Simulation summary

a Ga dangling bond (backed by two As and one O) near the interface of Al2O3 on cation-terminated In0.5Ga0.5As(001), 0.4 Å into the In0.5Ga0.5As from interface 1, the upper cation-terminated (001) face of In0.5Ga0.5As against Al2O3 by TASK (remark: one site in one model; shallow levels aren't counted) → stable charge with the Fermi level at the VBM of In0.5Ga0.5As 1 e, stable charge with the Fermi level at the CBM of In0.5Ga0.5As 0.00 e